Computed values

[rev-vdW-DF2] dissociation of adsorbed TaI into adsorbed Ta and I on the Al-terminated Al₃Ta(110) surface precovered with 9.3 C per nm², cell cross-section 1.4 nm^2 (remark: the layer has a lower arrangement that the search missed; the surface itself rearranges; counts from the reactant's rearranged layer; the search may have missed a lower arrangement of the layer; may include a further rebuilding of the surface): dTS(Ta-I), breaking bond = 3.50 angstrom, absolute value of the transition-state imaginary frequency, frozen slab = 36 cm-1, net adsorbate charge at the transition state from Bader analysis = 0.34 e, ΔZPE‡ (forward) = -0.01 eV